According to r²SCAN, orthorhombic YNiO3 perovskite has a density of 6.18 g/cm³ and an energy above competing phases of -52 meV/atom.
According to r²SCAN+rVV10, the lanthanum oxide La4O (Pm-3m) has a bulk modulus of 49 GPa.